Calculated properties

| Crystal | Symmetry | Case | Theory | Remark | Result |
|---|---|---|---|---|---|
| interstitially incorporated Ni in amorphous GeSe | - | charge state q = 0, lowest-energy site per supercell, averaged over supercells | DD-PBE0 on r2SCAN geometries | not checked against measurements; a learned potential made the glass | solution energy (against a free Ni atom) -4.49 eV |
| TiTaN2 | I41/amd | Nb migration by the interstitial mechanism, an ordered alloy | r²SCAN | - | Bader charge of Nb (at the transition state) 1.17 e; magnetic moment of Nb (at the transition state) 0 μB; relaxation volume (at the transition state) 26.1 Å³; shortest Nb-N distance (at the transition state) 2.04 Å; shortest Nb-Ti distance (at the transition state) 2.25 Å |
| beta-Ga$_2$O$_3$ | - | Ge$_{Ga}$–Ca$_{Ga}$ complex, lowest-energy configuration for each charge state | HSE | not checked against measurements | relaxation volume (charge +1, Fermi level at the valence band top) 12.3 Å³; relaxation volume (charge +1, Fermi level at the conduction band bottom) 19.7 Å³ |
| wurtzite AlN | P63mc | Sb on N's site, charge -1, spin 1/2, about Cs symmetry, nucleus: N with 4 Al at 1.84 to 1.90 Å, 3.22 Å from the atom with the most spin | r2SCAN on HSE06 geometries | - | quadrupole coupling eQVzz/h of ¹⁴N -0.30 MHz; net spin on the atom (in its Voronoi cell) 0.060 electrons |
| bare NiSi(010), in the setting Pnma, whose b is the shortest axis | - | Si atom (bonded to 2 C and 2 Cl) of intact adsorbed SiMe2Cl2, coverage 0.89 per nm² | RPBE ΔSCF on r2SCAN+rVV10 geometries | not checked against measurements; the thin slab distorts; the surface is metastable, as it has a lower form; at best metastable, as a reacted form is lower | core-level Si 2p3/2 binding-energy shift (relative to Si bonded to 2 C and 2 Cl in gaseous SiMe2Cl2, after adding the adsorbate-free surface's work function) -0.91 eV |
| antiferrodistortive SrTiO$_3$ | - | Ag$_{Ti}$, spin state with total moment 1 μB for defect charge 0 and 2 μB for defect charge -1 | DD-r2SCAN | one charge is never the lowest (negative U); depends on the cell's size; may include a distortion of the host itself | transition level above valence band (0/-1) 1.07 eV; transition level below conduction band (0/-1) 2.68 eV |
| Si | Fd$\bar{3}$m, #227 | Ta replacing Si at the 90° Lomer dislocation, Burgers vector 1/2⟨110⟩, line along ⟨110⟩, glide plane (001), core structure: 5/7 ring, one defect per 15.4 Å of line | r²SCAN | not checked against measurements; the crystal between the cell's cores is strongly sheared | transition level above the bulk valence band (+1/0, at the core) 0.25 eV; transition level above the bulk valence band (+1/0, in the bulk) 0.15 eV; transition level above the bulk valence band (0/-1, in the bulk) 0.51 eV |
| a-InGaO (In:Ga = 3:1) | - | metal with a share of the trapped electrons at interstitial H (charge -1; with two electrons trapped on metals) | r2SCAN ΔSCF | not checked against measurements; a learned potential made the glass; most sites may ionize in a larger cell; some sites aren't minima in HSE06; most sites include a lasting rearrangement of the glass; most sites are probably less stable than at charge +1 | scatter (1σ) of the core-level In 3d binding-energy shift (over 48 sites where that is In) 0.24 eV |